formula & symmetry & system & theory & result \\
\hline
tetragonal Sc$_3$SiN & P4/mbm, no. 127 & - & r2SCAN meta-GGA & elongation of the Wulff polyhedron 1.04; flatness of the equilibrium crystal habit 1; largest {hkl} Wulff area fraction 31 %; mean specific surface energy of the Wulff polyhedron 1.43 J m-2; nanoparticle formation energy (size 5 nm) -1.061 eV per atom; equilibrium crystal shape (ECS) sphericity Ψ 0.94 \\
NiHfF6 & R-3 & - & r2SCAN+U & elongation of the Wulff polyhedron 1.07; flatness of the equilibrium crystal habit 1; mean specific surface energy of the Wulff polyhedron 0.46 J m-2; nanoparticle formation energy (size 5 nm) -3.349 eV per atom; equilibrium crystal shape (ECS) sphericity Ψ 0.81 \\
orthorhombic La-Rh-In compound La$_2$Rh$_4$In$_3$ & Cmce, no. 64 & $\mathrm{H_{i}}$ center & r2SCAN meta-GGA & E$_{bind}$ (single H interstitial) 0.13 eV; relaxation volume of one H interstitial 3.3 Å^3; net cell magnetic moment change ΔM for one added H atom 0.00 μB \\
orthorhombic Mg$_7$Ta$_{16}$AsO$_{48}$ & Fmmm, no. 69 & - & HSE06 hybrid DFT & net magnetization 0.00 μ_B/atom \\
tetragonal Sr$_5$Ag$_2$O$_8$ (strontium silver oxide) & I4/mmm, no. 139 & - & r2SCAN meta-GGA & density ρ 5.78 g/cm3; energy above the convex hull of competing phases -15 meV per atom; cohesive energy E$_c$ 4.61 eV per atom \\
monoclinic YSc$_3$O$_6$ (yttrium scandium oxide) & P2$_1$/m, no. 11 & temperature: 300, carriers: electrons, doping: 19 & r2SCAN meta-GGA & n-type power factor anisotropy at 300 K (AMSET, best-axis peak over worst-axis value at the same doping) 2.1; maximum n-type thermoelectric figure of merit at 300 K for an assumed κ$_L$ 0.18; conduction-band deformation potential 2.4 eV; AMSET input high-frequency relative permittivity 4.5; low-frequency dielectric constant used as input to AMSET 19.8; effective polar-optical-phonon (POP) energy 78 meV \\
SrBi2 & C2/m & - & r2SCAN+rVV10 & bulk modulus K 33 GPa \\
tetragonal Ba$_2$NiScAsO$_3$ & P4/nmm, no. 129 & - & r2SCAN meta-GGA & heat of formation -2.56 eV per atom \\
monoclinic K$_2$Sn$_2$Se$_5$ (potassium tin selenide) & C2/c, no. 15 & (110) surface plane & r2SCAN+rVV10 & E$_{surf}$ 0.26 J m-2 \\
tetragonal BaMg$_2$Ga$_2$N$_4$ (barium magnesium gallium nitride) & P4/m, no. 83 & (110) surface plane & r2SCAN meta-GGA & E$_{surf}$ 1.03 J m-2 \\
orthorhombic YVO$_3$ (yttrium vanadium oxide) & Pnma, no. 62 & neutral $\mathrm{Va_{Y}}$ center, under yttrium-rich conditions & r2SCAN meta-GGA & ΔE$_f$ 5.92 eV \\
orthorhombic magnesium orthogermanate & Imma, no. 74 & (010) surface plane & r2SCAN+rVV10 & ionisation potential from a semi-local functional 6.54 eV; electron affinity (semilocal DFT) 2.75 eV \\